Calculated properties

bare Ru(0001) surface relative to amorphous HfO₂ with 6.7 OH nm⁻², initial uptake of HfCl4 after the inhibitor trimethylamine (100 Pa; a layer with a one-molecule gap in each cell wherever it stays), partial pressure of the precursor: 10 Pa
functional: transition-state theory on optB88-vdW//r²SCAN+rVV10 (no better than guessing on published processes)
remark: r2SCAN+rVV10 missed its lab check on sticking probabilities; first steps on ideal surfaces, not a film's selectivity; one patch of a glass that a learned potential made; the limits are for a further step that takes 1 s or no time; this approach missed its lab check on selectivity; uptake on HfO2 may be too high; uptake on Ru(0001) may be too high
lower limit of log10 of the uptake-rate ratio Ru(0001)/HfO₂ at 350 °C: -3.0
upper bound of log_10(r_Ru(0001)/r_HfO₂), r = uptake rate, at 350 °C: 0.0